InGaZnO₄ in the amorphous state, 11 O atoms (those within 4 Å of the defect) at an O vacancy (charge +2; the missing O was bonded to 2 In and 2 Zn; nearest metals Zn at 2.2 Å, In at 2.3 Å, In at 2.4 Å, Zn at 2.5 Å and Zn at 3.4 Å)
functional: r²SCAN
remark: not checked against measurements; a learned potential made the glass; without the cell's charged background, about 0.2 eV higher per unit of positive charge
initial-state ⟨EB(defect) − EB(no defect)⟩ for the O 1s level of the same atoms: 0.31 eV